Simulation summary

Within DFT-LDA, a (010) surface slab of KLi2Sb (~14 Å thick, indexed on the ordered crystal's axes, outermost Li replaced by In) is found to have an electron affinity of 3.69 eV.